| crystal | symmetry | system | method | remark | result |
|---|---|---|---|---|---|
| α-quartz SiO2 | P3221 | Cu on Si's site | DD-RSH-CAM | - | shortest Cu–O bond length, q = -2 1.87 angstrom; Cu off-site displacement, q = -2 0.27 angstrom |
| monoclinic HfO2 | #14 | copper on the hafnium site | DD-RSH-CAM | - | shortest Cu–O bond length, q = -3 2.06 angstrom; Cu off-site displacement, q = -3 0.26 angstrom |
| rutile (TiO2) | - | copper on the titanium site | hybrid DFT (HSE06) | - | shortest Cu–O bond length, q = -1 1.99 angstrom; Cu off-site displacement, q = -1 0.00 angstrom; shortest Cu–O bond length, q = -2 2.01 angstrom; Cu off-site displacement, q = -2 0.00 angstrom; shortest Cu–O bond length, q = -3 2.08 angstrom; Cu off-site displacement, q = -3 0.00 angstrom |
| cubic Y2O3 | #206 | copper at an interstitial site | hybrid DFT (HSE06) | the guest may have taken a host atom's site; this charge state isn't settled | shortest Cu–O bond length, q = -2 2.06 angstrom |